formula, symmetry, case, functional, remark, result
Pb2CdAs2 (100) surface, #36, thickness t = 4.5 Å, GGA-PBE, -, EA 3.15 eV
YInN2 (110) surface, #123, thickness t = 9.5 Å, GGA-PBE, -, electron work function 3.63 eV
Nb2WV3C3, #146, -, r²SCAN, "doubtful: the average over energy may be far from the value at the Fermi level itself, and can even change the other way", mean density of states in a window of roughly ±0.4 eV centred on EF 0.471 states/eV per atom
Ni3Cl5Br, #8, "isolated sheet, thickness 1 layer", rev-vdW-DF2, -, cleavage energy 0.23 J m-2
In2Ga2P3As, Amm2, -, PBE0@PBE, -, calculated band gap 2.09 eV
Ac, Fm-3m, "(110) surface, 5.9 Å film", r²SCAN, -, surface energy per unit area 0.74 J m-2
ZnAl2, P-3m1, "(10-10) surface, 14.5 Å film", GGA-PBE, -, surface energy per unit area 0.94 J m-2
ZrSiC2, #160, "neutral vacant C site (VC) (next to 1 Si), biaxially strained by +3.6% in the (0001) plane (ordered-cell indices), supercell of 28 atoms", GGA-PBE, -, calculated maximum bandgap in the neighbourhood of the Fermi energy 0.486 eV; calculated occupied-unoccupied gap 0.486 eV
SrMg3Se4, Pm-3m, -, PET-OMAD-S (machine-learned potential), -, volume 23.2 Å3/atom
PdNiSi2, P21, -, WC, doubtful: it includes the strain energy of another functional's geometry, E_f -0.39 eV/atom
LaLuO3 (lanthanum lutetium oxide), #62, "(001)-oriented surface, thickness t = 11.6 Å", PBE+D3(BJ), -, EA 1.52 eV
ZnNi3TiSiO8, #160, -, GGA-PBEsol, -, volume 9.8 Å3/atom